When C8H8N2O2S4Zn in P-1 is calculated with r²SCAN+rVV10, the mean Bader basin volume (N) is 9.3 Å³, the mean Bader basin volume (H) is 6.4 Å³, the mean Bader basin volume (Zn) is 13.0 Å³, the mean Bader basin volume (C) is 9.9 Å³, the mean Bader basin volume (O) is 15.8 Å³ and the mean Bader basin volume (S) is 26.4 Å³.
When CeLiPO in No. 129 is calculated with r²SCAN+SOC, the valence spin splitting is 0.00 meV, the valence spin splitting coefficient α is 0.00 eV Å, the conduction spin splitting is 0.00 meV and the conduction spin splitting coefficient α is 0.00 eV Å.
We ran r²SCAN+rVV10 on Bi8S3 in No. 166 and found that its shear modulus is 19.3 GPa, its Young's modulus is 49.4 GPa, its Poisson ratio is 0.28, its density is 8.67 g/cm³, its hydrostatic bulk modulus is 32.6 GPa and its universal anisotropy index is 2.2.
We ran r²SCAN on NiPt5Sb in P4/mmm and found that its calculated band gap is 0.00 eV.
When PuPa2SrO8 in No. 119 is calculated with r²SCAN, the energy above hull is 33 meV/atom, the cohesive energy is 7.14 eV/atom, the density is 9.51 g/cm³ and the formation energy with spin-orbit coupling is -3.784 eV/atom.
When Zn3AgSc2 in No. 69 is calculated with r²SCAN, the states at the Fermi level per eV per atom of its element (Sc 3d) is 0.96, the states at the Fermi level per eV per atom of its element (Ag 4d) is 0.052 and the states at the Fermi level per eV per atom of its element (Zn 3d) is 0.011.
When CaAuGaAl in Cmc21 is calculated with r²SCAN, the formation energy is -0.62 eV/atom.
We ran r²SCAN on K3CaP2O8 in No. 12 and found that its energy above hull is 32 meV/atom, its cohesive energy is 4.99 eV/atom and its density is 2.79 g/cm³.
When CaSi2 in I41/amd is calculated with r²SCAN, the resistivity times mean free path along worst axis is 31.2 ×10⁻¹⁶ Ω m².
When Mn12Zr2P7 in No. 174 is calculated with r²SCAN, the electrons per atom (filled shells, Zr 4d) is 3.2, the band centre from the Fermi level (filled shells, Zr 4d) is -3.04 eV, the electrons per atom (filled shells, Mn 3d) is 5.8, the band centre from the Fermi level (filled shells, Mn 3d) is -2.62 eV, the electrons per atom (filled shells, P 3p) is 3.9 and the band centre from the Fermi level (filled shells, P 3p) is -5.14 eV.
When C12H16Cl2N4O5 in No. 2 is calculated with r²SCAN+rVV10, the formation energy is -0.47 eV/atom.
When SnCo3B in No. 221 is calculated with r²SCAN, the calculated band gap is 0.00 eV.
When Nb4SnC2As in P-6m2 is calculated with r²SCAN, the formation energy is -0.62 eV/atom.
When RhTi2Ge2 in No. 127 is calculated with r²SCAN, the mean interband ε2 from 800 to 2500 nm is 33.
We ran HSE on Sb3TeS6 in No. 11 and found that its calculated band gap is 0.00 eV.
When RuCuO4 in No. 30 is calculated with r²SCAN+U, the plasma frequency is 1.66 eV, the rms Fermi velocity is 1.67 ×10⁵ m/s, the resistivity times mean free path is 32.7 ×10⁻¹⁶ Ω m², the lowest plasma frequency is 0.80 eV, the highest plasma frequency is 2.27 eV and the resistivity times mean free path along best axis is 18.4 ×10⁻¹⁶ Ω m².